Computed values

Within DFT (r2SCAN), monoclinic AlMo₃N₅ [#4] (spin-restricted) is found to have a ΔEf of -0.76 eV per atom.
Within DFT (r2SCAN), BaNi2N2 [I4/mcm] is found to have a shear modulus μ of 37 GPa and a Young's modulus of 99 GPa.
Y5N4 [P-1] was studied in DFT (r2SCAN), where its calculated band gap Eg equals 0.00 eV.
monoclinic Cs₁₀Rb₂TiPb₅Sn₃S₄ [#11] was studied in r2SCAN+rVV10, where its shear modulus μ equals 5 GPa and its Young's modulus equals 13 GPa.
Within r2SCAN+rVV10, tetragonal MgSbTe [#123] is found to have a ΔEf of -0.44 eV per atom.
Within DFT (r2SCAN), YCoSi2 [R-3m] is found to have a shear modulus μ of 68 GPa and a Young's modulus of 175 GPa.
monoclinic Bi₂VTe₅ [#6] was studied in r2SCAN+rVV10 (remark: the magnetic order is undecided), where its site magnetic moment (max.) equals 2.58 μ_B, its saturation magnetization equals 0.14 T and its magnetic energy difference ΔE = E_other − EFM (lowest-energy other order) equals 1 meV per magnetic atom.
GaNbMoO7 [P21] (no spin) was studied in r2SCAN+rVV10, where its mass per unit volume equals 5.54 g/cm³ and its cohesive energy equals 5.93 eV per atom.